Computed values

Within RPBE + transition-state theory with r2SCAN vibrations, Al$_3$Lu (#221) (at stoichiometry) (remark: the same calculation in r2SCAN missed its lab check on diffusion in compounds; a lower path may exist) is found to have a Arrhenius activation energy at 300 °C of the net-transport (not tracer) diffusivity of Lu of 3.71 eV, a log10 of the net-transport (not tracer) diffusivity of Lu in cm²/s at 100 °C of -47.1, a log10 of the net-transport (not tracer) diffusivity of Lu in cm²/s at 300 °C of -29.6 and a log10 of the net-transport (not tracer) diffusivity of Lu in cm²/s at 400 °C of -24.8.

A vacancy of Ge in zinc-blende SiGe (F-43m) (an ordered alloy, charge -3, spin 1/2, about C2v symmetry, nucleus: Ge with 4 Si at 2.41 to 2.56 Å, 2.56 Å from the atom with the most spin, mean of 2 alike) was studied in HSE06 (remark: a lower, rearranged state exists; the state is in doubt; the isotropic part lacks core polarization), where its isotropic ⁷³Ge hyperfine coupling a equals -54.5 MHz and its axial ⁷³Ge hyperfine coupling b (A∥ = a + 2b) equals -3.52 MHz.

The reaction Mo(PhEt)2 → C16H19Mo* + H* (by C-H scission, on the surface's metal atoms; Mo(PhEt)2 = bis(ethylbenzene)molybdenum) at a full inhibitor layer of aniline (bound by aniline → C6H6N* + ½ H2; 4.5 per nm²), less one molecule per cell, on bare TiN(100) slab (supercell area 1.78 nm², p$_{gas}$ = 10 Pa) was studied in transition-state theory on optB88-vdW//r2SCAN+rVV10 (remark: not checked against measurements; other bonds change too; with estimated vibrations), where its Arrhenius activation energy of the reaction from the adsorbed state (250 °C) equals 1.62 eV, its log10 of the rate constant of the reaction from the adsorbed state in s⁻¹ (250 °C) equals -2.8 and its log10 of the reverse rate constant in s⁻¹ (250 °C) equals 11.0.

A Zn atom (neighbours O at 1.92, 1.92 and 2.00 Å; nearest metal Ga at 2.62 Å; 4.79 Å from the defect) at an O vacancy holding one H (charge 0; as H on metal; the missing O was bonded to 2 Ga and 1 Zn; nearest metals Zn at 1.8 Å, Ga at 1.8 Å, Ga at 2.4 Å, Ga at 3.0 Å and Ga at 3.3 Å) in non-crystalline Ga-Zn oxide of metal composition Ga:Zn = 2:1 was studied in LAK on r2SCAN geometries (remark: not checked against measurements; a learned potential made the glass; the isotropic part lacks core polarization; this form is never the stable one in HSE06), where its isotropic ⁶⁷Zn hyperfine coupling equals 115 MHz, its principal ⁶⁷Zn hyperfine value (smallest in size) equals 104 MHz, its principal ⁶⁷Zn hyperfine value (middle in size) equals 105 MHz and its principal ⁶⁷Zn hyperfine value (largest in size) equals 137 MHz.

the vapor-phase oxidative addition (OA) step W(CO)$_5$ + SiH$_4$ → WH(SiH$_3$)(CO)$_5$ was studied in PBE0-D3(BJ) on a saddle from the learned potential OrbMol-v2 (remark: not checked against measurements; DFT didn't confirm this saddle), where its transition-state electronic energy relative to the separated reactants (singlet path, step 2 of 2) equals -97.2 kJ/mol.

The complex formed by Sn at a substitutional site and C in an interstitial position in diamond cubic Si (charge -1, spin 1/2, about Cs symmetry, nucleus: Si with 3 Si at 2.34 to 2.37 Å and 1 Sn at 2.63 Å, 5.78 Å from the atom with the most spin) was studied in HSE06 (remark: probably depends on the cell's size), where its net spin on the atom (in its Voronoi cell) equals 0.060 electrons, its net s spin on the atom (in its PAW sphere) equals 0.010 electrons and its net p spin on the atom (in its PAW sphere) equals 0.020 electrons.

MoCl$_3$Br⁺ → MoCl$_3$⁺ + Br (gas phase) was studied in ωB97M-V//ωB97X-D3(BJ) (remark: not checked against measurements), where its dissociation energy at 0 K equals 2.85 eV.

An ordered monolayer of the thiol C6H6S (R-SH → RS* + ½ H2, R = phenyl) on clean Cu(111) single-crystal surface (areal density 4.55 nm⁻², 2-molecule supercell) was studied in rev-vdW-DF2 (remark: not checked against measurements), where its work function of the uncoated surface equals 5.07 eV.

atomic H adsorbed on bare diamond(100), with symmetric dimers (2×1) (at an adsorbate coverage of 0.99 per square nanometre) was studied in r2SCAN+rVV10, where its deformation energy of the surface equals 0.79 eV, its interaction energy of the deformed adsorbate and surface equals -5.03 eV, its nonlocal dispersion term of the adsorption energy equals -0.03 eV, its zero-point energy change on adsorption equals 0.32 eV and its highest harmonic wavenumber of the adsorbate equals 2968 cm-1.

Sc substituting for Si in α-quartz SiO$_2$ (#154) (charge +1, spin 1, about C1 symmetry, nucleus: O with 1 Si at 1.66 Å, with the most spin) was studied in HSE06 (remark: a lower, rearranged state exists), where its principal ¹⁷O hyperfine value (smallest in size) equals 38.9 MHz, its principal ¹⁷O hyperfine value (middle in size) equals 45.9 MHz, its principal ¹⁷O hyperfine value (largest in size) equals -158 MHz and its core-polarization part of the isotropic ¹⁷O hyperfine coupling equals 58.6 MHz.

V_O + S near the interface of a-Al$_2$O$_3$ on a-InGaZn$_4$O$_7$ (a-Al$_2$O$_3$ side of interface 1, d = 0.2 Å) was studied in HSE06 (remark: one site in one model; a nearby site is lower; a lower state of another sort isn't counted; a lower structure may be missing; includes a wider rearrangement of the stack; not checked against measurements), where its binding energy (positive if bound) relative to a free S atom (Fermi level at the VBM of amorphous InGaZn4O7) equals 4.56 eV.

Mo(901) surface (#229) (off-cut from (100), not reconstructed) was studied in PBEsol (remark: not checked against measurements), where its work function equals 3.95 eV. Experimentally, Mo (Im-3m) has a work function of 4.28 eV (contact potential).

O on S's site in free-standing monolayer 1T-PtS2 was studied in HSE06 (remark: such sites, shapes and spins missed their lab check), where its net spin moment (charge +1) equals 1 μB, its distance from the O atom to its nearest neighbour, Pt (charge +1) equals 2.12 Å, its Bader charge of the O atom (charge +1) equals -0.71 e, its net spin moment (charge 0) equals 0.0 μB, its distance from the O atom to its nearest neighbour, Pt (charge 0) equals 2.13 Å and its Bader charge of the O atom (charge 0) equals -0.89 e.

Mo substituting for Ge in rutile GeO$_2$ (in the q = +2 charge state) was studied in r2SCAN (remark: such values missed their lab check), where its initial-state O 1s binding-energy shift from the perfect crystal (mean over 4 atoms 3.4 Å from the defect's centre, the higher in value of 2 sorts there) equals 0.68 eV.

the isolated neutral Ga–Br diatomic system (lowest state found, V(r)/(Z_1Z_2e²/4πε_0r)) was studied in scalar-relativistic r2SCAN (remark: not checked against measurements), where its screening function (2 Å apart) equals -0.000438.

Within rev-vdW-DF2, SiCH₃* on Ru(0001) is found to have a shortest bond from adsorbate Si to surface Ru of 2.38 Å, a C-H bond length within the adsorbate of 1.10 Å and a C-Si bond length within the adsorbate of 1.88 Å.